DFT results

Q: What does TM give for La3RhAu in Cmcm, No. 63?
A: The density of states within about 0.2 eV of the Fermi level is 0.954 states/eV per atom.

Q: What does DFT (PBEsol) give for a (100)-oriented film of KNa2VSe4 (thickness: approx. 11 Å, indexing: ordered cell)?
A: The electron affinity is 4.62 eV.

Task: estimate the TASK result for a Se-for-N substitution (SeN) in SrHN in Cmcm, No. 63 (sublattice concentration 1/16).
Answer: calculated widest gap near the Fermi level 2.817 eV and calculated gap between filled and empty levels 0.000 eV

Q: What does HSEsol give for a (010)-oriented film of FrLi2As (thickness: approx. 14 Å, indexing: ordered cell)?
A: The calculated smallest direct gap is 1.142 eV.

Q: What does r2SCAN+D3(BJ) give for a freestanding sheet of HgTeSe2 in C2/m, No. 12 (1 layer thick)?
A: The formation energy is 0.08 eV per atom.

Q: What does HSE06 hybrid DFT give for a neutral Ru-on-Cu antisite (site 8 of 8) in RuNiCu8Al2 in P3m1 (36-atom cell)?
A: The density of states within about 0.4 eV of the Fermi level is 0.344 states/eV per atom.

Task: estimate the r2SCAN meta-GGA result for CdHg6Te7 in Cm, No. 8.
Answer: lattice constant a 8.050 Å, lattice constant b 4.646 Å and lattice constant c 26.70 Å

Q: What does r2SCAN+D3(BJ) give for a (110) slab of MgW4Ir5 in P4/mmm, No. 123 (3.9 Å thick) (remark: doubtful: it includes the strain energy of another functional's geometry)?
A: The surface energy is 3.58 J/m².

Task: estimate the HSE06 hybrid DFT result for a neutral vacant Au site (VAu) in AuCu5 in Cmmm, No. 65 (calculated in a cell of 36 atoms).
Answer: density of states within about 0.4 eV of the Fermi level 0.230 states/eV per atom

Task: estimate the r2SCAN meta-GGA result for a (001)-oriented film of HfAg (t ≈ 13 Å, outermost Hf atoms replaced with Ti).
Answer: calculated band gap 0.00 eV

Task: estimate the N12 result for a neutral P-on-Bi antisite defect (PBi) in Sc2PBi in R3m, No. 160 (calculated in a cell of 28 atoms).
Answer: density of states within about 0.4 eV of the Fermi level 0.666 states/eV per atom

Task: estimate the HSE06 hybrid DFT result for CaNb2Ru3 in P4/mmm, No. 123.
Answer: volume 17.1 Å³ per atom

Q: What does HSE06 hybrid DFT give for CaAu2Zn5 in Immm, No. 71?
A: The density of states within about 0.4 eV of the Fermi level is 0.339 states/eV per atom.

Q: What does DFT (PBEsol) give for Bi3AsS6 in Cmc21?
A: The mean electronic relative permittivity is 15.22 and the long-wavelength refractive index (mean over directions) is 3.901.

Task: estimate the HSE06 hybrid DFT result for Ta6WMo5 in C2/m, No. 12.
Answer: density of states within about 0.4 eV of the Fermi level 0.640 states/eV per atom

Q: What does r2SCAN+rVV10 give for a (001) slab of ZrCo4Ge6 in I-42m, No. 121 (12.8 Å thick)?
A: The density of states within about 0.2 eV of the Fermi level is 0.412 states/eV per atom.

Task: estimate the AM05 result for Pt6Al5In3Si in R3, No. 146.
Answer: formation energy -0.65 eV per atom

Q: What does CAM-B3LYP give for a neutral S vacancy (next to 3 Cd and 1 Hg) in BeCdHgS3 in P3m1 (24-atom cell)?
A: The calculated widest gap near the Fermi level is 4.865 eV and the calculated gap between filled and empty levels is 4.865 eV.

Q: What does PBEsol+DMFT give for MnFe5PtCo in Amm2, No. 38?
A: The calculated band gap is 0.00 eV.

Q: What does r2SCAN meta-GGA give for a neutral Hf-on-Cu antisite defect (HfCu) (site 2 of 2) in Hf2Cu3Ga in Fmmm, No. 69 (pure-element reservoirs, 36-atom supercell)?
A: The formation energy is 0.39 eV.

Task: estimate the v2-sregTM result for a (100)-oriented film of SrInAlTe4 (slab thickness of about 12 Å, indexed in the ordered cell, Te atoms nearest the surface replaced with Se).
Answer: electron affinity 4.15 eV

Q: What does PET-OMat-S (machine-learned potential) give for SbP3 in R3, No. 146?
A: The elastic constant C44 is 32.86 GPa, the Poisson's ratio (Hill average) is 0.144, the longitudinal speed of sound in a polycrystal is 3.878 km/s, the transverse speed of sound in a polycrystal is 2.499 km/s and the elastic Debye temperature is 286.4 K.

Task: estimate the DFT (PBEsol) result for a (001) slab of calcium pyroselenite in C2/c, No. 15 (8.0 Å thick).
Answer: electron affinity 2.79 eV

Task: estimate the DFT (PBEsol) result for a neutral Rh-on-Mn antisite defect (RhMn) in MgMn2Rh3 in P4/mmm, No. 123 (calculated in a cell of 24 atoms) (remark: doubtful).
Answer: net spin moment of the cell 27.54 μB

Q: What does HSE12 give for ordered Ni3Sn0.5Ge0.5Se4 in Imm2, No. 44?
A: The calculated band gap is 0.00 eV.

Task: estimate the PBEsol+DMFT result for a Sn-for-Sb substitution (SnSb) in Y6FeSb2 in P-62m, No. 189 (dopant: Sn, 25%).
Answer: largest lasting moment of a d shell in the paramagnet 0.409 μB and largest instantaneous moment of a d shell 1.920 μB

Task: estimate the SevenNet-0 (machine-learned potential) result for Ca4SO3Cl4 in C2, No. 5 (remark: doubtful: it includes the strain energy of another functional's geometry).
Answer: energy of mixing from CaOCl and CaSCl in the C2/m structure 10.46 meV/atom

Task: estimate the PBEsol+DMFT result for a (110) slab of IrNi3 in P4/mmm, No. 123 (5.5 Å thick).
Answer: largest lasting moment of a d shell in the paramagnet 0.592 μB, largest instantaneous moment of a d shell 1.051 μB and mass enhancement of the quasiparticles 2.000

Q: What does SevenNet-0 (machine-learned potential) give for YSc2N in R-3m, No. 166?
A: The formation energy is -1.05 eV per atom.

Q: What does r2SCAN+SOC give for a Si-for-Sb substitution (SiSb) (next to 4 Sb and 6 Zr) in Zr3Sb4 in I4/mmm, No. 139 (dopant: Si, 12.5%)?
A: The density of states within about 0.4 eV of the Fermi level is 0.486 states/eV per atom.

Q: What does BEEF-vdW give for FeIr3 in Pm-3m, No. 221?
A: The density of states within about 0.4 eV of the Fermi level is 1.170 states/eV per atom, the spin polarisation near the Fermi level is 20.84 % and the largest spin moment on one atom is 2.829 μB.

Task: estimate the HSE06 hybrid DFT result for Rb2PbTe2 in Ibam, No. 72.
Answer: calculated widest gap near the Fermi level 1.910 eV and calculated gap between filled and empty levels 1.910 eV